Task: estimate the r²SCAN+U result for Fe10Ni6O21 (P-3, #147).
Answer: B_0 200 GPa